reaction Ru(EtCp)2* → Ru(EtCp)* + (EtCp)* on Ru(10-11) by harmonic transition-state theory on rev-vdW-DF2 (remark: this method missed its lab check on barriers; the saddle is mainly another motion than the bond's breaking) -> log₁₀ of the forward rate constant kf (s⁻¹) at 200 °C -0.6, log₁₀ of the forward rate constant kf (s⁻¹) at 300 °C 1.8, log₁₀ of the forward rate constant kf (s⁻¹) at 400 °C 3.6, log10 of the reverse rate coefficient in s⁻¹ per surface site at 300 °C, for unit coverages of the reacting species -24.6, reactive sticking coefficient at 300 °C (log10) -1.0